Computed values

A vanadium dopant on an Al site in Al$_7$BN$_8$ (Cm) (ordered alloy, 4b site with 4 N nearest neighbors at an average distance of 1.90 Å, chemical potentials set to those of the pure elements) was studied in HSE06 (remark: a hybrid suits this metal reservoir poorly; not checked against measurements), where its formation energy with the Fermi level at midgap equals 1.16 eV, its q minimizing the formation energy E$_f$(q) at E$_F$ = E$_g$/2 above the VBM equals 0.00 e, its formation energy (charge +2, Fermi level at VBM) equals -3.02 eV, its formation energy (charge +1, Fermi level at VBM) equals -1.11 eV, its formation energy (charge 0, Fermi level at VBM) equals 1.16 eV and its formation energy (charge -1, Fermi level at VBM) equals 5.29 eV.

Within PBEsol on r²SCAN+rVV10 geometries, the 4-formula-unit SrTiO$_3$ perovskite supercell with 1 Zr substituted for Ti (pseudomorphic (001) film on LaNiO$_3$, P4 phase, pseudocubic frame with a ≤ b) (remark: not checked against measurements; for one orientation of the dopants) is found to have an average BEC of Ti along a of 6.97 e, a mean Born charge of titanium in the b direction of 6.97 e, an average c-axis Born charge of titanium of 5.40 e, an average BEC of O along a of -3.11 e, a mean Born charge of oxygen in the b direction of -3.11 e and an average c-axis Born charge of oxygen of -2.75 e.

Within r²SCAN with HSE06 band edges, Cr on Al's site in CuAu-ordered GaAlAs2 (P-4m2) (an ordered alloy) (remark: such peaks were too low in GaN; this method missed its lab check on levels) is found to have a vertical emission energy for radiative hole capture by the -1 state of 0.91 eV.

Within B2GP-PLYP-D3(BJ)//ωB97X-D3(BJ), the gas-phase dissociation NHCl2 → NHCl + Cl (remark: not checked against measurements) is found to have a bond dissociation energy D_0 of 1.90 eV.

The ligand transfer F* + BCl3 → Cl* + BFCl2, which hands Cl to a top Si atom (originally bonded to 3 O and 1 F) on amorphous SiO$_2$ (4.1 F nm⁻²) (1.45 nm^2 surface supercell) was studied in ωB97M-V//r²SCAN+rVV10 (remark: not checked against measurements; one patch of a glass that a learned potential made), where its adsorption energy of the reactant in the initial state, negative when bound equals -0.49 eV, its reaction energy from the separated reactants to the separated products equals -0.07 eV, its E(adsorbed products) − E(separated reactants) equals -0.27 eV and its reaction energy of the product desorption step equals 0.20 eV.

The solute In on the (111) surface of Cu (Fm-3m) (unreconstructed, with the A step (close-packed, with a square microfacet), on the vicinal (557) surface with terraces 12.4 Å wide, one In per 7.6 Å of step, with In attached to the step as an adatom) was studied in PBEsol (remark: converged only to about 0.04 eV), where its work function minus that of the bare surface equals -0.13 eV.

the gas-phase dissociation CoF2Cl → CoFCl + F was studied in B2GP-PLYP-D3(BJ)//ωB97X-D3(BJ) (remark: not checked against measurements), where its bond dissociation energy D_0 equals 2.76 eV.

w-GaN:La with La at 8.33% of cation sites ((0001) film, biaxial strain ε = -3%, one quasi-random cation arrangement in a Ga$_{44}$La$_4$N$_{48}$ cell) was studied in LDA (remark: the same calculation in r2SCAN+rVV10 missed its lab check), where its electronic dielectric constant in the basal plane equals 6.01 and its high-frequency dielectric constant parallel to the c axis equals 6.41.

Within LAK on r²SCAN geometries, an In atom (with a share of the trapped electrons; neighbours O at 2.15, 2.25, 2.50 and 2.52 Å; nearest metal Zn at 2.70 Å; 2.47 Å from the defect) at an O vacancy holding one H (charge -1; as H on metal; the missing O was bonded to 1 In, 1 Ga and 1 Zn; nearest metals Zn at 1.6 Å, Ga at 2.0 Å, In at 2.5 Å, Ga at 3.2 Å and Zn at 3.7 Å) in amorphous InGaZnO4 of low density (4.75 g/cm³) (remark: such values missed their lab check, which had only other elements; a learned potential made the glass; metals trap two of the electrons, and in HSE06 such forms are almost never as stable as charge +1) is found to have a ¹¹⁵In NMR quadrupolar coupling parameter C_Q of 283 MHz and an EFG asymmetry parameter η of 0.87.

Within HISS, a vacant O site with H and F introduced, near the interface of amorphous HfO$_2$ on amorphous InGa$_3$Zn$_2$O$_8$ (at a depth of 0.7 Å in amorphous InGa$_3$Zn$_2$O$_8$ from interface 1) (remark: one site in one model; one charge is only metastable; the passivant doesn't stay bonded at the defect; the same calculation in HSE06 missed its lab check) is found to have a (+2/+1) charge transition level above the VBM of amorphous InGa$_3$Zn$_2$O$_8$ of 4.87 eV.

Within ωB97M-V//ωB97X-D3(BJ), gaseous Mo(MeCp)(CO)2⁻ (anion of: dicarbonyl(methylcyclopentadienyl)molybdenum) is found to have a ground-state spin multiplicity (2S + 1) of 1.

A Br atom (in Br4Hf; bonded to Hf, and to W of the surface; one of 2 alike) of reacted HfBr4 (split into Br2Hf (on W) and 2 × Br (on W)) on adsorbate-free W(110) (θ = 0.88 nm⁻²) was studied in RPBE ΔSCF on r²SCAN+rVV10 geometries (remark: its lab check passed, but had no case like this; other products may be lower), where its Br 3d5/2 core-level binding energy relative to E$_F$ (calibrated against one experimental peak) equals 69.51 eV.

the gas-phase reaction Ta(NtBu)(NEtMe)3 + SiH4 → Ta(NtBu)H(NEtMe)2 + SiH3(NEtMe) was studied in PBE0-D3(BJ), where its magnitude of the imaginary frequency at the transition state equals 199 cm⁻¹, its breaking Si-H bond length in the transition state equals 1.639 Å, its breaking Ta-N bond length in the transition state equals 2.230 Å, its internuclear distance of the partially formed Ta-H bond in the activated complex equals 2.012 Å and its internuclear distance of the partially formed N-Si bond in the activated complex equals 1.967 Å.

A Tc dopant on a Hf site in monoclinic hafnium dioxide (total magnetic moment 0 μB for q = +3 and 1 μB for q = +2) was studied in HSE06 + one-dimensional multiphonon theory (remark: the host also self-traps holes; the repulsion is overstated; depends on where the coupling is taken; such values missed their lab check badly, and real capture can be far faster), where its σ$_p$ (direct multiphonon, 300 K, q = +2) equals 1e-23 cm², its σ$_p$ (direct multiphonon, 450 K, q = +2) equals 6.8e-23 cm², its hole trapping coefficient at 300 K via direct multiphonon emission, trap charge state +2 prior to capture equals 6.7e-17 cm³/s and its E$_a$(σ$_p$) near 300 K, q = +2 before capture equals 0.13 eV.

the gas-phase dissociative ionization e⁻ + CH2=CHCN → C2H3 + CN⁺ + 2 e⁻ (parent molecule: acrylonitrile) was studied in CCSD(T)//ωB97X-D3(BJ), where its reaction threshold energy from thermochemistry at 0 K equals 19.60 eV.

Within optB88-vdW//rev-vdW-DF2, *SiICH2CHCH2 → *SiCH2CHCH2 + *I on the Ni/Si-terminated NiSi(111) facet (remark: the same calculation in rev-vdW-DF2 missed its lab check; the surface itself rearranges; the saddle has no imaginary mode on a rigid slab) is found to have an activation barrier relative to the adsorbed reactant of 0.04 eV.

gaseous Zn(NHtBu)2⁻ (doublet, anion of: bis(tert-butylamido)zinc) was studied in ωB97X-D3(BJ) (remark: the ion is at best metastable), where its zero-point vibrational energy equals 7.458 eV.

Within HSE06, a Ca dopant on a Si site in 4H-silicon carbide (Si(k) site, total magnetization 1 μ_B (q = +1) and 2 μ_B (q = 0)) (remark: the spin is unsure; may be a broken-symmetry spin state; such energies were too low in their lab check) is found to have a vertical emission energy for radiative electron capture at charge state +1 of 2.29 eV, a vertical photoionization energy for electron emission from charge state 0 of 2.94 eV, a vertical emission energy for radiative capture of a hole by the defect in charge state 0 of 0.20 eV and a vertical valence-band-to-defect transition energy, initial charge +1 of 0.85 eV.

gaseous ScCl2Br (name: bromodichloroscandium) was studied in ωB97X-D3(BJ), where its Hirshfeld charge on Sc equals 0.66 e, its per-atom Cl Hirshfeld charge equals -0.23 e and its Hirshfeld charge on Br equals -0.20 e.

Within DD-PBE0, diffusion of the interstitial H along the Σ5 (001) twist grain boundary in diamond-cubic Si (charge state of the defect: 0) (remark: not checked against measurements; a lower path may exist) is found to have an activation energy for migration along [310] of 0.71 eV, a lowest-direction migration energy relative to bulk of 0.32 eV and a migration barrier in the easiest direction minus the bulk's, plus the segregation energy of -0.34 eV.

The reaction Si-N + NH3 → Si-NH2 + H-N of one molecule with one Si-N bond in Si$_{44}$N$_{62}$H$_{26}$ supercell representing amorphous SiN:H with 20 at% H (for one 1.78 Å bond between the attacked Si (bound to 1 H, 3 N) and the leaving N (bound to 3 Si, at 107° and 120° to the bond), selected for a low-energy transition state) was studied in transition-state theory on r²SCAN+rVV10 (remark: not checked against measurements; the glass is a bond-switching model; rough, as the saddle's unstable mode wasn't resolved; no tunnelling or back reaction), where its base-10 logarithm of the ZPE-inclusive rate prefactor in s⁻¹ at 900 °C equals 12.8.

Within r²SCAN+rVV10, an interstitial Al atom in Bi$_3$SbTe$_6$ (R$\bar{3}$m) (chemically ordered alloy) is found to have an aluminum Bader net charge at a total defect charge of +3 of 2.01 e and an aluminum Bader net charge at a total defect charge of +1 of 1.87 e.

Within LAK + Boltzmann transport with a constant relaxation time, LaAl2Ge2 (P-3m1) (r2SCAN structure) (remark: the same calculation in r2SCAN missed its lab check on Hall coefficients for a constant mean free path; so anisotropic that a polycrystal's value can lie far from the mean) is found to have an ordinary R$_H$ (B ∥ a, B → 0, 295 K) of -0.542 ×10⁻¹⁰ m³/C, a low-field ordinary R$_H$ (295 K, H ∥ c) of -1.75 ×10⁻¹⁰ m³/C and an ordinary R$_H$ at 295 K (low-field limit, directional average, negative if electron-like) of -0.945 ×10⁻¹⁰ m³/C.

Within r²SCAN+rVV10, a stack of amorphous Al2O3 on monolayer MoS2 (interface no. 2) (remark: one small model of the interface; the same calculation in HSE06 missed its lab check) is found to have a valence band offset (VBM of monolayer MoS2 less that of amorphous Al2O3) of 0.65 eV and a conduction band offset (CBM of amorphous Al2O3 less that of monolayer MoS2) of 1.91 eV.